Computed values

With PET-MAD-S 1.6 (machine-learned potential), we obtain for Zn<sub>5</sub>Cd<sub>3</sub>S<sub>8</sub> (P3m1, No. 156) a lowest zone-center optical phonon frequency (negative if imaginary) of 22.44 1/cm.

Calculations on NbAlSr<sub>4</sub>O<sub>8</sub> (C2/m, No. 12) with PET-MAD-S 1.6 (machine-learned potential) yield a lowest zone-center optical phonon frequency (negative if imaginary) of 104.9 1/cm.

Calculations on CuAu-ordered AlGaN2 (P-4m2) with PBEsol yield a lowest zone-center optical phonon frequency (negative if imaginary) of 251.6 1/cm.

Calculations on TaSbO<sub>5</sub> (I4mm, No. 107) with PBE yield a lowest zone-center optical phonon frequency (negative if imaginary) of -160.6 1/cm.

With PET-OMAD-S (machine-learned potential), we obtain for Cd<sub>3</sub>Pd (Pm-3m, No. 221) (+3% uniaxial strain along [001]) a lowest zone-center optical phonon frequency (negative if imaginary) of 88.85 1/cm.

With PET-OMat-S (machine-learned potential), we obtain for TaNb4C5 (P-6m2) a lowest zone-center optical phonon frequency (negative if imaginary) of 51.86 1/cm.

With PET-OMat-S (machine-learned potential), we obtain for CoIrSi2 (P21) a lowest zone-center optical phonon frequency (negative if imaginary) of 86.44 1/cm.

Calculations on NiZrH<sub>2</sub> (Cmmm, No. 65) with PET-OMat-S (machine-learned potential) yield a lowest zone-center optical phonon frequency (negative if imaginary) of -550.0 1/cm.